Calculated properties

- ZnFeO3 (R-3), point defect Cu_{Zn}, 1 out of 8: r2SCAN meta-GGA (remark: doubtful: the cells may be in different spin or electronic states, so their differences needn't come from the stated change) lattice constant a 5.006 Å, lattice constant c 13.68 Å, change in volume per atom -0.452 %
- Ga2Au8Sc (P-1): DFT (PBEsol) lattice constant a 5.039 Å, lattice constant b 5.075 Å, lattice constant c 7.545 Å, density 15.70 g/cm³, mean distance to the nearest neighbour 2.708 Å, shortest distance between two atoms 2.662 Å
- γ-Si3N4 (Fd-3m), point defect Mg_{Si} (6-fold site), 4.17% Mg-doped: r2SCAN meta-GGA lattice constant a 7.761 Å, mean distance from the doped site to its 6 nearest neighbours 2.042 Å, change in volume per atom 1.204 %
- Y2CuGeBi (P6_3/mmc): r2SCAN meta-GGA lattice constant a 4.268 Å, lattice constant c 15.10 Å
- Cu4In3Sn (Pmm2): r2SCAN meta-GGA lattice constant a 3.526 Å, lattice constant b 4.101 Å, lattice constant c 9.747 Å
- TaKO3 (Pm-3m), point defect W_{Ta}, 1 out of 8: r2SCAN meta-GGA lattice constant a 3.982 Å, mean distance from the doped site to its 6 nearest neighbours 1.946 Å, change in volume per atom -0.597 %
- Zr5Ga2Sb (Fmmm): r2SCAN meta-GGA lattice constant a 10.28 Å, lattice constant b 10.28 Å, lattice constant c 12.62 Å
- Ti3MoSi4 (Pmmm), Ta substituting for Mo, 1 in 4: r2SCAN meta-GGA lattice constant a 3.526 Å, lattice constant b 4.375 Å, lattice constant c 7.517 Å, mean distance from the doped site to its 12 nearest neighbours 2.781 Å, change in volume per atom 0.670 %
- Mg15Y (P-6m2), Pb substituting for Mg (site 1 of 5), 1 in 45: r2SCAN meta-GGA lattice constant a 6.488 Å, lattice constant c 10.33 Å, mean distance from the doped site to its 12 nearest neighbours 3.222 Å, change in volume per atom 0.309 %
- Hf3Ba4S10 (I4/mmm): r2SCAN meta-GGA lattice constant a 4.975 Å, lattice constant c 35.56 Å
- CuC4N2H4Cl2, 2D sheet: HSE06 hybrid DFT lattice constant a 3.874 Å, lattice constant b 6.808 Å, height between the outermost atoms 3.987 Å
- Ca3Pt2In3 (P-62m): r2SCAN meta-GGA lattice constant a 7.411 Å, lattice constant c 4.121 Å, density 7.241 g/cm³, mean distance to the nearest neighbour 2.912 Å, shortest distance between two atoms 2.830 Å
- VYOSe2 (C2/m): r2SCAN meta-GGA lattice constant a 11.60 Å, lattice constant b 3.681 Å, lattice constant c 8.470 Å
- Bi2O2Te (I4/mmm), point defect Mg_{Bi}, 1 out of 10: r2SCAN meta-GGA lattice constant a 3.948 Å, lattice constant c 13.01 Å, mean distance from the doped site to its 4 nearest neighbours 2.053 Å, change in volume per atom -0.332 %
- W2Mo2S7Te (Pm), Br substituting for Te, 1 in 4: r²SCAN+D3(BJ) lattice constant a 5.534 Å, lattice constant b 3.207 Å, lattice constant c 12.68 Å, mean distance from the doped site to its 3 nearest neighbours 2.619 Å, change in volume per atom -0.963 %
- Sr2MgIn2 (P4/mbm): r2SCAN meta-GGA lattice constant a 8.009 Å, lattice constant c 5.210 Å, density 4.265 g/cm³, mean distance to the nearest neighbour 3.198 Å, shortest distance between two atoms 2.991 Å
- Mo3TiSe8 (P-6m2), point defect As_{Se} (site 2 of 4), 1 out of 24: r²SCAN+D3(BJ) lattice constant a 3.348 Å, lattice constant c 25.59 Å, mean distance from the doped site to its 3 nearest neighbours 2.525 Å, change in volume per atom -0.584 %
- Ga2Al4P3Sb3 (P-4m2), In substituting for Ga, 12.5% In: r2SCAN meta-GGA lattice constant a 4.120 Å, lattice constant c 17.52 Å, mean distance from the doped site to its 4 nearest neighbours 2.649 Å, change in volume per atom 0.922 %
- pyrite-type GeN2 (Pa-3), point defect Se_{N}, 1 out of 16: r2SCAN meta-GGA lattice constant a 4.842 Å, mean distance from the doped site to its nearest neighbour 1.775 Å, change in volume per atom 10.88 %
- Ni3Ir (P4/mmm), point defect Pt_{Ir}, 1 out of 8: r2SCAN meta-GGA lattice constant a 2.594 Å, lattice constant c 6.957 Å, mean distance from the doped site to its 12 nearest neighbours 2.606 Å, change in volume per atom 0.270 %
- Cr (Im-3m), Ga substituting for Cr, 1 in 32: r2SCAN meta-GGA lattice constant a 2.826 Å, mean distance from the doped site to its 8 nearest neighbours 2.514 Å, change in volume per atom 0.729 %
- Co2RuMgC (P4/mmm): DFT (PBEsol) lattice constant a 3.773 Å, lattice constant c 3.976 Å, density 7.490 g/cm³, mean distance to the nearest neighbour 2.063 Å, mean distance from Mg to its 12 nearest neighbours 2.716 Å
- Ga2AuMgBa (Imm2): r2SCAN meta-GGA lattice constant a 4.457 Å, lattice constant b 4.627 Å, lattice constant c 11.47 Å, density 6.994 g/cm³, mean distance to the nearest neighbour 2.852 Å, shortest distance between two atoms 2.692 Å
- gamma-GaSe (R3m), point defect Be_{Ga} (site 1 of 2), 1 out of 14: r²SCAN+D3(BJ) lattice constant a 3.752 Å, lattice constant c 23.46 Å, mean distance from the doped site to its 4 nearest neighbours 2.261 Å, change in volume per atom -2.837 %